At the RPBE//rev-vdW-DF2 level, the reaction of MoO2Cl2(g) with 5 Si2Cl6(g) and 2 H2(g) to give MoSi2(s), 8 SiCl4(g) and 2 H2O(g) (remark: this method missed its lab check, putting depositions too far uphill) shows a reaction energy (electronic) of -2.59 eV, a Gibbs free energy change at 200 °C for gaseous reactants and products each at 1 bar of -3.27 eV, a Gibbs free energy change at 300 °C for gaseous reactants and products each at 1 bar of -3.44 eV and a Gibbs free energy change at 400 °C for gaseous reactants and products each at 1 bar of -3.60 eV.
At the HSE06-D3(BJ)//r2SCAN+rVV10 level, the etch step (*O)SiF3 + FNO(g) → *ONO + SiF4(g) (FNO breaking the last Si-O back bond; once the site has reacted with 2 HF) on amorphous SiO2 with 4.1 F per nm² (at the Si that starts bonded to F at 1.56, F at 1.57, F at 1.57 and O at 1.60 Å, whose 1.60 Å bond breaks, 1.45 nm² cell) (remark: r2SCAN+rVV10 missed its lab check on barriers; a lower path may exist; one patch of a glass that a learned potential made; one site of one small amorphous model; the surface is metastable, as it has a lower form) shows an activation energy from the adsorbed state of 0.73 eV, a transition state energy ETS referenced to the free reactants of 0.38 eV and a ΔE‡_rev (adsorbed products → TS) of 0.17 eV.
According to ωB97X-D3(BJ), the reactant complex of the gas-phase protolysis Sc(NH2)2Cl + NH3 → Sc(NH2)3 + HCl (singlet) has a H–Cl separation for the bond created by the reaction of 3.09 Å and a bond order (Mayer) of the H–Cl bond formed on going from reactants to products of 0.00.
According to DFT-PBEsol, F diffusion along the Σ3 (111)[1-10] symmetric tilt grain boundary in fcc Ir (remark: the same calculation in r2SCAN missed its lab check) has an energy penalty for substitutional occupancy by F relative to its most stable state there of 0.00 eV, an energy difference between the substitutional F–vacancy pair on Ir sites and the most stable state of F there of 0.45 eV and a relative energy of interstitial F, referenced to the most stable F state there of 2.63 eV.
According to HSE06 (relaxed in HSE06), interstitial H in amorphous In-Ga-Sn oxide (In:Ga:Sn = 1:1:1) (remark: a learned potential made the glass; not checked against measurements; the RPA puts such levels lower in energy) has a σ[ε(+1/-1)] over sites (q = -1: hydride only) of 0.18 eV.
At the HSE06 on r2SCAN geometries level, an O atom (bonded to 3 Zn; 1.52 Å from the defect) at interstitial H (charge +1; as a hydroxyl; nearest metals Zn at 2.3 Å, Zn at 2.4 Å, Zn at 2.6 Å, Zn at 2.6 Å and Zn at 2.6 Å) in indium zinc oxide (amorphous, 1 In per 2 Zn) (remark: such values missed their lab check; a learned potential made the glass) shows a C_Q(¹⁷O) of 3.09 MHz.
At the RPBE on r2SCAN geometries level, Be_Ti in a-Ru50Ti50 (mean across local environments, one per site) (remark: the same calculation in r2SCAN missed its lab check; a learned potential made the glass; only 1 site gave a value; sites were chosen for an easy hop of the host's atom) shows a relative activation energy for vacancy hopping vs Ti (barrier difference less binding) of -0.29 eV.
According to DFT (r2SCAN), an In atom (bonded to 5 O at 2.01 to 2.21 Å) in indium zinc oxide (amorphous, 2 In per 1 Zn) (defect-free, melt-quenched sample 8) (remark: such values missed their lab check, which had only other elements; a learned potential made the glass) has a ¹¹⁵In nuclear quadrupole coupling constant (C_Q) of 384 MHz and a quadrupolar asymmetry parameter ηQ of 0.67.
At the DD-r2SCAN level, the Ge_Al–Hf_Al pair in 2H-aluminium nitride (ground-state configuration in each charge state) (remark: not checked against measurements) shows an Ω_rel for q = -1 with EF at the valence-band maximum of 15.4 Å³, a trace of the relaxation volume tensor for q = -1, EF at the CBM of 8.4 Å³, a strain derivative of the defect formation energy, dE_f/dε, for biaxial tension in the (001) plane, q = -1, EF at the VBM of -395 meV/%, a strain sensitivity of the defect formation energy under [100] uniaxial tensile stress, signed minimum over orientations (q = -1, Fermi level at VBM) of -142 meV/% and a formation energy change per unit tensile strain under [100] uniaxial stress, highest value over orientations, q = -1, EF at the valence band maximum of -140 meV/%.
At the hybrid DFT (HSE06) level, a threefold-coordinated In atom (two P neighbors, one O neighbor, one dangling bond) near the HfO2/In-terminated InP(001) interface (in the InP layer, 1.0 Å from its lower cation-terminated (001) boundary with HfO2 (interface 2)) (remark: one site in one model; one charge is only metastable; the carrier is trapped on other atoms nearby; a charge may be bound only by the small cell; this method failed its lab check on Si and SiC; includes rebonding) shows a Franck–Condon (vertical) charge transition level, -1 → 0, above the InP valence band edge of 0.73 eV, a relaxation energy after the vertical transition from charge -1 to 0 of 0.98 eV and a ΔQ = (Σ mi ΔR_i²)^½ between charge states 0 and -1 of 10.3 amu^½ Å.
According to HSE06 (partly with r2SCAN force constants) + T-matrix and Boltzmann transport, vanadium incorporated on the Ga sublattice in beta-gallium sesquioxide (octahedral Ga site, +2 charge state, free-carrier scattering neglected, defect concentration 1×10²⁰ cm⁻³, directionally averaged) (remark: the same calculation in r2SCAN missed its lab check on dopants that give free carriers; the defect's scattering is probably a little low; the change in the bonds probably reaches beyond the atoms calculated; probably a little high, from the phonon mesh) has a loss of lattice thermal conductivity (LTC) at 300 K of 21 % and a defect-induced thermal resistivity at 300 K of 16 m K/kW.
At the RPBE//rev-vdW-DF2 level, the reaction HCOOH* → HCO* + OH* on Ru(10-15) precovered with 1.8 (EtCp) per nm² (1.69 nm² cell) (remark: the clean surface's cell may differ in width) shows a ΔETS relative to the clean surface (gas-phase reference for both) of 0.32 eV.
At the ωB97M-V//ωB97X-D3(BJ) level, the vapor-phase ligand metathesis of RuH2Cl2 with AlH3 giving RuH3Cl and AlH2Cl (remark: not checked against measurements; a species has a lower, rearranged form; a species is a high-lying singlet, not what would really form) shows a 298 K reaction enthalpy of -56.9 kJ/mol, a Gibbs free energy of reaction at 100 °C and 1 bar of -60.3 kJ/mol, a Gibbs free energy of reaction at 200 °C and 1 bar of -61.4 kJ/mol, a Gibbs free energy of reaction at 300 °C and 1 bar of -62.6 kJ/mol and a Gibbs free energy of reaction at 400 °C and 1 bar of -63.8 kJ/mol.
At the DFT-PBEsol level, diffusion of the pair of substitutional Cu and a vacancy on Ru sites along the Σ5 (310)[001] symmetric tilt grain boundary in CsCl-type RuAl (remark: not checked against measurements; may depend on the cell's width) shows a segregation energy relative to the same defect in bulk RuAl (negative = favourable) of -0.87 eV.
According to r2SCAN+rVV10, an O atom (in C11H10Co2O5; bonded to C, and to 2 Mo of the surface) of the adsorbed product of the step CCTBA → CO* + C11H10Co2O5* (CCTBA dissociates at its Co-C bond) on clean Mo(110) surface (adsorbed at a surface density of 0.89 × 10¹⁴ per cm²) (remark: the product may have lower forms) has a d(O–C) of 1.34 Å, a minimum O–Mo bond distance to the substrate of 2.16 Å, a longest adsorbate–surface O–Mo bond of 2.24 Å and a z − z(top heavy atom of the adsorbate-free surface) of 1.8 Å.
At the r2SCAN-D4/SMD//B3LYP-D4 level, the aqueous cleavage of the Si-O bond of Si(CH3)(OH)2-OSiH3 (a cluster model of a low-k organosilicate) by acetic acid (3 additional explicit water molecules, 1 M etchant, associative mechanism) (remark: this method missed its lab check) shows a relative Gibbs energy of the pre-reactive complex (25 °C, separated reactants as zero) of 9.4 kJ/mol, a relative Gibbs energy of TS1 (Si-O bond forming and H transfer, 25 °C, separated reactants taken as zero) of 72.3 kJ/mol, a G(adduct intermediate) − G(separated reactants) at 25 °C of 76.7 kJ/mol, a ΔG_TS2 relative to the free reactants (Si-O breaking, T = 25 °C) of 82.3 kJ/mol and a relative Gibbs energy of the post-reaction complex (25 °C, separated reactants as zero) of 42.9 kJ/mol.
At the harmonic transition-state theory on RPBE//rev-vdW-DF2 level, the reaction SiCl* + H* → HCl* + Si* on Ni/Si-terminated NiSi(010) (axes b < a < c) (remark: only an estimate, as no saddle converged) shows a lg(kf/s⁻¹) at 200 °C, site-normalised, unit coverages of -3.4, a lg(kf/s⁻¹) at 300 °C, site-normalised, unit coverages of -0.4, a lg(kf/s⁻¹) at 400 °C, site-normalised, unit coverages of 1.6 and a 300 °C reverse rate constant per site at unit coverages, log10(k/s⁻¹) of 12.3.
According to hybrid DFT (HSE06), V_O with 2 added H near the m-HfO2(001)/a-SiO2 interface (located in the monoclinic-phase HfO2, 2.5 Å off interface #1) (remark: one site in one model) has a spin-only total magnetic moment of the supercell, charge state -2 of 0.00 μB.
At the HSE06 on r2SCAN geometries level, an H atom (neighbours Zn at 1.70 Å (which has 4 O), Zn at 1.83 Å (4 O); nearest O at 2.54 and 2.61 Å) at interstitial H (charge -1; as H on metal; nearest metals Zn at 1.7 Å, Zn at 1.8 Å, In at 3.0 Å, Ga at 3.0 Å and In at 3.2 Å) in amorphous multicomponent oxide with In, Ga and Zn cations in a mole ratio of 2:1:2 (remark: such values missed their lab check, which had only other elements; a learned potential made the glass; usually not the lowest form at this charge) shows a ²H C_Q of 0.060 MHz and a quadrupolar asymmetry parameter ηQ of 0.08.
At the HISS level, Sn on Si's site next to interstitial Cl in diamond cubic Si (Fd-3m) (net spin 0 μB at charge +1 and 1 μB at charge 0) (remark: the pair isn't bound at some charges) shows a ΔQ in the one-dimensional configuration coordinate diagram (+1/0) of 4.36 amu^½ Å and a largest atomic displacement between the +1 and 0 charge states of 0.61 Å.
According to ωB97M-V/C-PCM//B3LYP-D4, the aqueous cleavage of the Si-O bond of SiF3-OSn(OH)3 (a cluster model of a silicate of Sn) by HF with H3O⁺ (3 further explicit waters, etchant at 1 mol/L, its parts already together, associative path) (remark: this method missed its lab check; the change with temperature is unreliable; the metal has fewer neighbors than in many solids, so may react far more easily than its film; the metal may hold too few waters; forms with a further bridge, which can be much lower, were left out) has a log10 of the reaction rate per bond in 1/s from the Eyring equation at 80 °C with the preassociated etchant complex at 1 M of 8.1.
According to r2SCAN+rVV10, Li+Ta co-substituted rocksalt AlN (cation-site fractions: 8.33% Li, 8.33% Ta) (zero external stress, random alloy modelled by one Al40Li4Ta4N48 SQS) has a Q_Bader(Al), mean of 2.54 e, a Q_Bader(Ta), mean of 2.64 e, a Q_Bader(Li), mean of 0.88 e and a Q_Bader(N), mean of -2.41 e.
At the r2SCAN+rVV10 level, a free-standing (110) film of 8 cation layers cut from cubic (fluorite, Fm-3m) CeO2 (with 2 HCl taken up on each face per 42 Å² cell) (remark: not checked against measurements; sensitive to the arrangement of H) shows a mean bond length of Cl bound to 1 cation (at the face with the higher vacuum level) of 2.67 Å, a mean Bader charge of Cl bound to 1 cation (at the face with the higher vacuum level) of -0.66 e, a ⟨M–Cl⟩ bond length of 3-coordinated Cl at the higher-vacuum-level termination of 2.92 Å, a mean QTAIM charge of Cl coordinated by 3 cations at the surface with the higher vacuum level of -0.67 e, a ⟨M–O⟩ bond length of 3-coordinated O at the higher-vacuum-level termination of 2.25 Å and a mean QTAIM charge of O coordinated by 3 cations at the surface with the higher vacuum level of -1.13 e.
According to ωB97M-V/C-PCM//B3LYP-D4, Si–C bond breaking by OH⁻ ions in aqueous solution for Si(OH)3–CH2F, a cluster model of an unexposed or plasma-treated low-k dielectric film (3 additional explicit water molecules, 1 M etchant, associative mechanism) (remark: this method missed its lab check) has a relative Gibbs energy of the pre-reactive complex (25 °C, separated reactants as zero) of -18.1 kJ/mol, a Gibbs free energy of the first transition state (Si-O bond formation) relative to the separated reactants at 25 °C of 27.2 kJ/mol, a G(adduct intermediate) − G(separated reactants) at 25 °C of 1.1 kJ/mol, a Gibbs energy of the Si–C cleavage/H-transfer transition state (TS2) at 25 °C measured from the reactants at infinite separation of 76.0 kJ/mol and a relative Gibbs energy of the post-reaction complex (25 °C, separated reactants as zero) of -116.1 kJ/mol.